DFT results

GGA-PBEsol run on Sr2PbTiO6 (P4/mmm, no. 123) finished: E_f = -2.42 eV per atom
PET-OMat-S (machine-learned potential) run on CoAl3 (P4/mmm, no. 123) finished: E_f = -0.27 eV per atom; vs lab value: CoAl3 (phase not stated): formation enthalpy -36.4 kcal/mol, or -0.395 eV/atom (298 K)
r²SCAN run on La2AgInSb4 (P-4m2, no. 115) finished: E_f = -0.76 eV per atom
GGA-PBEsol run on ZnSnN2 (Ima2, no. 46) (remark: doubtful: it includes the strain energy of another functional's geometry) finished: E_f = 0.06 eV per atom
PW91 run on Co2PtSi6 (Immm) finished: E_f = -0.40 eV per atom
GGA-PBE run on In3P2As (Imm2) finished: E_f = -0.26 eV per atom
r²SCAN run on MgHg3O4 (P3m1) finished: E_f = -0.84 eV per atom
GGA-PBEsol run on Ga4AlNAs4 (R3m, no. 160) finished: E_f = -0.19 eV per atom
r²SCAN run on W3Ag (P2/m, no. 10) (remark: doubtful: it includes the strain energy of another functional's geometry) finished: E_f = 0.52 eV per atom
LDA run on ZrSn3Te8 (P-3m1, no. 164) (remark: doubtful: it includes the strain energy of another functional's geometry) finished: E_f = -0.23 eV per atom
GGA-PBE run on AgLiSO4 (P63, no. 173) finished: E_f = -1.35 eV per atom
LAK run on PbZnSSe (P3m1, no. 156) finished: E_f = -0.72 eV per atom